DFT results

| Compound | System | Theory | Remark | Result |
|---|---|---|---|---|
| N at the Rh(111)/TiN(001) coincidence interface | one solute atom per 1.00 nm², matched at 16:11 surface cells, rotated by 4.3°, TiN strained by 2.4% and -0.8% | r2SCAN | not checked against measurements; an idealized interface, with no sites tried inside the TiN; the host has moments that may be an artifact | free-surface segregation energy from an interstitial site in bulk Rh (negative if bound) (solute on the Rh fracture surface) -2.23 eV |
| O at the Σ3 (111)[1-10] symmetric tilt grain boundary in fcc Rh | one solute atom per 0.75 nm² | r2SCAN | not checked against measurements; the host has moments that may be an artifact | free-surface segregation energy from an interstitial site in bulk Rh (negative if bound) (solute at its most stable site on either fracture surface) -3.22 eV |